Calculated properties

Crystal & System & Method & Remark & Peak binding force on the escaping fragment [eV/Å] & Rise of the leaving fragment at the point of greatest force pulling it back [Å] \\
\hline
hydroxylated monoclinic HfO2(001), with 7.6 bridging OH per nm², then modified (OH replaced by Br: 0.9 per nm²) & recoil ejection of HfBr from the surface, kick along the outward normal to the group HfBr as a whole, which has 6 Hf-O bonds to the surface and whose Hf lies 2.44 Å below the highest atom, 1.06 nm² cell at 0 K, one trajectory after a recoil of 17.0 eV, the departing fragment being the kicked atoms with any ligands that hung on them, less any that have broken away & r2SCAN molecular dynamics & may be off, as the trajectory didn't conserve energy well & 5.73 & 2.55 \\